- Rb2Cu2HfS4 (C222), +1.5% axial strain in the [001] direction: HSEsol V/N 23.9 A^3/atom
- CrAu5 (P4/mmm): MS-B86bl (remark: not the ground state) net magnetization 0.67 μ_B/atom
- Ba3Hf2O7 (I4/mmm), (100)-plane biaxial strain: -0.75%: B3PW91 computed Eg^dir 5.548 eV
- Ba4SrTe5 (I4/mmm): HSE06 (remark: without LO-TO splitting) highest phonon wavenumber at q = 0 (without LO–TO splitting) 131 cm⁻¹
- PbB2SO2F2 (Cm): rVV10 me* 0.54 m_e
- MgCdGe2P3As (P1): HSE06 computed Eg^dir 1.926 eV
- IrPtCu6 (P4/mmm): r2SCAN+SOC mean density of states in a window of roughly ±0.2 eV centred on EF 0.631 states/eV per atom
- Y6Al2CrN3 (C2/m): PBEsol (remark: not the ground state) net magnetization 0.34 μ_B/atom
- CdV2O6 (Amm2): PBEsol me* 1.45 m_e
- MgFe2O3 (C2/m), at a pressure of 3 GPa: r²SCAN (remark: not the ground state) lattice parameter along the a axis 5.101 angstrom, lattice constant b 9.065 angstrom, lattice parameter c 2.941 angstrom, crystal density 5.351 g/cm3, mean nearest-neighbour distance 2.093 angstrom, min. Fe–1NN distance 2.123 angstrom
- LiRhSSe (R3m): PBEsol V/N 17.5 A^3/atom
- YSc2InN4 (P4/mmm), (001)-plane biaxial strain: -1%: MACE-MPA-0 (machine-learned potential) (remark: without LO-TO splitting) highest phonon wavenumber at q = 0 (without LO–TO splitting) 511 cm⁻¹